DFT results

## HCHO–NiSi(010) adsorption system (nickel/silicon surface termination, Miller indices in the b < a < c setting)
detailed balance with unit sticking on optB88-vdW//rev-vdW-DF2 results
remark: the same calculation in rev-vdW-DF2 missed its lab check on binding energies
desorption rate constant at 200 °C, log10(k/s⁻¹): -7.1
desorption rate constant at 300 °C, log10(k/s⁻¹): -2.9
desorption rate constant at 400 °C, log10(k/s⁻¹): 0.1

## TiCl4 adsorbed on bare θ-TaN(0001), ending in Ta, coverage 1.12 per nm², intact
r²SCAN+rVV10 results
remark: partly dissociated, with a bond stretched by over 18%; the surface is metastable, as it has a lower form; at best metastable, as a reacted form is lower in r2SCAN+rVV10
adsorption-induced deformation energy of the surface: 0.21 eV
adsorbate contribution to the deformation energy: 3.05 eV
adsorbate-surface interaction energy relative to the deformed fragments: -7.75 eV
nonlocal correlation contribution to the adsorption energy (dispersion): -0.76 eV
ΔZPE_ads: 0.02 eV
highest-frequency harmonic mode of the adsorbate: 424 cm^-1